Simulation summary

When the reaction B-N + H2S → B-SH + H-N of one molecule with one B-N bond in a-BN (sp²) (at one 1.42 Å bond picked as typical, with the attacked B bonded to 3 N, and the leaving N to 3 B at angles of 102° and 115° to the bond, at the transition state) is calculated with r2SCAN+rVV10 (remark: the glass is a bond-switching model; the attacked bond doesn't fully break), the Bader effective charge of the B being attacked is 2.17 e, the Bader charge on the leaving N atom is -2.17 e, the Bader charge on the S atom of the molecule is -0.27 e and the atoms-in-molecules (AIM) net charge of the transferred hydrogen is 0.35 e.

We ran r2SCAN+rVV10 on the reaction B-O + CH3OH → B-OCH3 + H-O of one molecule with one B-O bond in borophosphosilicate glass with three B and two P to 14 Si (modelled as Si28B6P4O75) (at one 1.35 Å bond picked as typical, with the attacked B bonded to 3 O, and the leaving O to 1 B and 1 Si at an angle of 149° to the bond, with the molecule beside it, before it reacts) (remark: the glass is a bond-switching model) and found that its Bader effective charge of the B being attacked is 2.46 e, its Bader charge on the leaving O atom is -1.64 e, its Bader charge on the O atom of the molecule is -1.27 e and its atoms-in-molecules (AIM) net charge of the transferred hydrogen is 0.67 e.